DFT results

| Compound | Symmetry | Case | Method | Remark | Result |
|---|---|---|---|---|---|
| Nb2B3 | Cmcm | at the r2SCAN equilibrium geometry, lattice constants ordered c < a < b | GGA-PBEsol | - | (ρ₀λ)_a, constant mean free path 11.0 ×10⁻¹⁶ Ω m²; resistivity–mean free path product for transport along b, constant-λ approximation 14.2 ×10⁻¹⁶ Ω m²; ρλ along the c axis at constant λ 8.47 ×10⁻¹⁶ Ω m²; product of bulk resistivity and electron mean free path ρ0λ (constant λ, conductivity averaged over directions) 10.7 ×10⁻¹⁶ Ω m² |
| Al,Gd-codoped t-Hf0.5Zr0.5O2 (P42/nmc) with 6.25% Al and 6.25% Gd on the cation sublattice and 3.12% of O sites vacant for charge compensation | - | stress-free, Hf14Zr14Al2Gd2O62 SQS supercell, one configuration | DFT-LDA | the same calculation in r2SCAN+rVV10 missed its lab check; the tetragonal cell is distorted, and is tetragonal only on average | direction-averaged clamped-strain static permittivity 26.9; ε_min^S (static, smallest principal value) 24.4; ε2^S (static, ε1^S ≤ ε2^S ≤ ε3^S, principal values) 26.3; highest principal static k value at fixed strain 30.0 |
| Ni at the Σ9 (114)[1-10] symmetric tilt grain boundary in bcc W | - | one solute atom per 0.85 nm² | r²SCAN | this method missed its lab check | minimum segregation energy over all sites, relative to a substitutional site in bulk W (negative if bound) -1.69 eV |
| dissociative attachment process e + IrH(CO)2 → H⁻ + Ir(CO)2 in the gas phase | - | - | PBE0-D3(BJ)//ωB97X-D3(BJ) | not checked against measurements; includes a large, rough spin-orbit shift | thermochemical threshold Eth(0 K) 2.18 eV |
| the gas-phase dissociative ionization e⁻ + GaCl2(NC4H8) → GaCl(NC4H8)⁺ + Cl + 2 e⁻ | - | ligand: pyrrolidino | PBE0-D3(BJ)//ωB97X-D3(BJ) | not checked against measurements | thermochemical threshold Eth(0 K) 11.33 eV |
| gaseous SnCl3(NHMe) | - | name: trichloro(methylamido)tin | ωB97X-D3(BJ) | - | Hirshfeld partial charge on tin 0.60 e; lowest Cl Hirshfeld atomic charge -0.18 e; highest net charge on an individual chlorine atom from Hirshfeld population analysis -0.16 e; Hirshfeld charge on the methylamido ligand -0.09 e |
| free-standing ZrO2 slab (parent phase: polar orthorhombic Pca21, orientation: (001), cation layers: 6) | - | polar c axis, 1 O replaced by N on the positive surface and 1 by F on the negative surface per 27 Å² cell | r²SCAN+rVV10 | not checked against measurements | polar displacement at the film center normalized to the bulk value (along the bulk polar direction) 109 %; absolute in-plane polar displacement of the cations with respect to the anions at mid-film 0.013 Å; polar shift of the cation sublattice against the anion sublattice at the slab center, toward the positive face 0.316 Å |
| gas-phase dissociation AlCl2(NEtMe)⁻ → AlCl(NEtMe)⁻ + Cl | - | - | ωB97M-V//ωB97X-D3(BJ) | not checked against measurements | dissociation energy at 0 K 3.94 eV |
| NH on clean Co(0001) | - | molecularly adsorbed at 1.19 per nm² | rev-vdW-DF2 | the same calculation in r2SCAN+rVV10 missed its lab check | ΔE_ads (negative means binding) -4.80 eV |
| the reaction SiH3Cl* → SiH3* + Cl* on Si-terminated tetragonal MoSi2(112) precovered with 16.9 Si per nm² | - | 1.24 nm² cell | harmonic transition-state theory on RPBE//rev-vdW-DF2 | the surface itself rearranges; the layer rearranges into a lower form than its reference; the layer has a lower arrangement that the search missed; counts from the reactant's rearranged layer | log10 of the reverse rate constant in s⁻¹ at 300 °C, per site at unit coverages -7.9 |
| amorphous mixed oxide of indium, gallium and zinc in the atomic proportions 1:2:1 | - | In atom (neighbours O at 2.14, 2.15, 2.22 and 2.30 Å; nearest metal Zn at 2.96 Å; 2.39 Å from the defect) with the most spin in its sphere at an O vacancy (charge +1; the missing O was bonded to 3 In and 1 Ga; nearest metals In at 2.4 Å, In at 2.4 Å, In at 2.6 Å, Ga at 2.9 Å and Zn at 3.1 Å) | r²SCAN | not checked against measurements; a learned potential made the glass; it may ionize in a larger cell; this method's Ga and In couplings were 30 to 70% too small in two measured radicals; the isotropic part lacks core polarization; this form is never the stable one in HSE06 | ¹¹⁵In Fermi contact hyperfine coupling 5240 MHz; smallest-magnitude principal value of the ¹¹⁵In hyperfine tensor 5197 MHz; ¹¹⁵In HFCC (intermediate-magnitude principal component) 5208 MHz; ¹¹⁵In hyperfine coupling tensor principal component (largest in magnitude) 5316 MHz |
| the reaction CH3CC* → CH2CC* + H* on Ni/Si-terminated NiSi(111) | - | - | r²SCAN+rVV10//rev-vdW-DF2 | not checked against measurements | reaction energy with each species adsorbed separately -0.50 eV |